Calculations on tetragonal Ti6ON2 (110) (P42/mnm, tetragonal) with r2SCAN+rVV10 yield a WF of 3.70 eV.

Calculations on rhombohedral Ge3Te4 (R-3m, rhombohedral) with r2SCAN yield a compression modulus of 29 GPa.

Measurements on PbSeO3 (P21/m) find a band gap of 3.17 eV. Calculations on molybdomenite (lead selenite) with HSE06 yield a calculated smallest direct gap of 4.03 eV.

Calculations on Cd2SnGeP4 (I-4) with r2SCAN yield a calculated density of 4.68 g/cm³, a formation energy ΔEcp relative to the most competing phases of 4 meV/atom and an atomisation energy per atom of 3.02 eV/atom.

With r2SCAN, we obtain for Y5Pb4 (Cmce) a shear modulus μ of 28 GPa and a Young's modulus of 73 GPa.

With r2SCAN+rVV10, we obtain for orthorhombic Sc3MgIn (Cmcm, orthorhombic) a calculated band gap Eg of 0.00 eV.

Calculations on interstitial S in Al7C3N3 (P63mc) with r2SCAN (remark: with one N atom pushed out of its site, with the framework broken) yield a binding energy Eb of one inserted S atom of -2.82 eV.

Calculations on BaNd2S4 (I-42d) with HSE06 (remark: 4f levels left out) yield a calculated smallest direct gap of 2.92 eV and a calculated band gap with SOC of 2.75 eV.

With r2SCAN+D4, we obtain for orthorhombic TaMoTe4 (Pmn21, orthorhombic) a calculated density of 8.30 g/cm³, a formation energy ΔEcp relative to the most competing phases of 8 meV/atom and a D(EF) of 0.39 per eV per atom.

With DD-r2SCANH with spin-orbit coupling, we obtain for monoclinic YSc5N6 (C2/m, monoclinic) a calculated band gap Eg of 0.93 eV.

With r2SCAN, we obtain for orthorhombic barium digermanide (010) a γ_surf of 0.51 J/m².

Calculations on monoclinic Zn2Sn2Sb3As (C2, monoclinic) with r2SCAN yield a calculated density of 5.60 g/cm³, a formation energy ΔEcp relative to the most competing phases of 11 meV/atom and an atomisation energy per atom of 2.61 eV/atom.